According to r²SCAN+rVV10, Er(IO₃)₃·2H₂O (space group P1̄, No. 2) has a mean Bader atomic volume of erbium of 12.1 Å3, a mean Bader atomic volume of hydrogen of 1.7 Å3, a mean Bader atomic volume of iodine of 16.8 Å3 and a mean Bader atomic volume of oxygen of 14.7 Å3.
According to r²SCAN+rVV10, C₁₂H₁₈BBrN₃P (space group P1̄, No. 2) has a mean Bader atomic volume of carbon of 10.5 Å3, a mean Bader atomic volume of hydrogen of 7.6 Å3, a mean Bader atomic volume of boron of 4.1 Å3, a mean Bader atomic volume of phosphorus of 10.5 Å3, a mean Bader atomic volume of nitrogen of 12.5 Å3 and a mean Bader atomic volume of bromine of 37.0 Å3.
According to r2SCAN, BaAuZn₂Al (space group Imm2, No. 44) has a mean Bader atomic volume of barium of 26.1 Å3, a mean Bader atomic volume of gold of 31.5 Å3, a mean Bader atomic volume of zinc of 20.0 Å3 and a mean Bader atomic volume of aluminum of 14.7 Å3.
According to r2SCAN, Ag2CuSiSe4 (space group I-4) has a mean Bader atomic volume of silver of 22.7 Å3, a mean Bader atomic volume of copper of 14.9 Å3, a mean Bader atomic volume of silicon of 9.2 Å3 and a mean Bader atomic volume of selenium of 29.4 Å3.